Al [Fm-3m], randomly placed Nb atoms on Al sites, 12.0 per 100 lattice sites | r2SCAN on PBEsol geometries | rough share of the projected density of states at the Fermi level (on Al): 39 % | rough share of the projected density of states at the Fermi level (on Nb): 61 %
amorphous Co65Ta35, melt-quenched, begun with parallel moments | PBEsol (remark: from only two cells; a learned potential made the glass) | rough share of the projected density of states at the Fermi level (on Co): 80 % | rough share of the projected density of states at the Fermi level (on Ta): 20 %
tantalum (Ta) [Im-3m], random distribution of Ti on the Ta sublattice, c = 12.0/100 per lattice site | r2SCAN on PBEsol geometries | rough share of the projected density of states at the Fermi level (on Ta): 86 % | rough share of the projected density of states at the Fermi level (on Ti): 14 %
NiSi2 [Fm-3m], randomly placed F atoms on Si sites, 12.1 per 100 lattice sites, or 18% of the Si sites | r2SCAN on PBEsol geometries (remark: the lattice partly rebuilt itself on relaxing; not fully relaxed) | rough share of the projected density of states at the Fermi level (on Ni): 69 % | rough share of the projected density of states at the Fermi level (on Si): 26 % | rough share of the projected density of states at the Fermi level (on F): 4 %
copper (Cu) [Fm-3m], random distribution of S on the Cu sublattice, c = 12.0/100 per lattice site | r2SCAN on PBEsol geometries | rough share of the projected density of states at the Fermi level (on Cu): 89 % | rough share of the projected density of states at the Fermi level (on S): 11 %
CuAl2 [I4/mcm], randomly placed Cl atoms on Al sites, 11.9 per 100 lattice sites, or 18% of the Al sites | r2SCAN on PBEsol geometries (remark: the lattice partly rebuilt itself on relaxing; a cell changed shape, which a film might not allow) | rough share of the projected density of states at the Fermi level (on Cu): 55 % | rough share of the projected density of states at the Fermi level (on Al): 37 % | rough share of the projected density of states at the Fermi level (on Cl): 8 %